{"compound": "Sr2Fe2O5", "space_group": "Pbcm", "system": "-0.8% uniaxial strain along [010]", "method": "HSE", "largest local spin magnetic moment μ_spin [Bohr magnetons]": 4.132, "lab value": "unstrained Sr2Fe2O5 (Pnma): ordered moment = 4.5 μB (for Fe, 77 K)"}
{"compound": "orthorhombic CrZrSb", "space_group": "No. 62", "method": "GGA-PBEsol", "largest local spin magnetic moment μ_spin [Bohr magnetons]": 2.499}
{"compound": "rhombohedral CrCsTe2", "space_group": "No. 160", "method": "LDA", "largest local spin magnetic moment μ_spin [Bohr magnetons]": 3.013}
{"compound": "hexagonal Fe3W2Si", "space_group": "No. 194", "system": "magnetic configuration: parallel", "method": "WC", "largest local spin magnetic moment μ_spin [Bohr magnetons]": 1.342}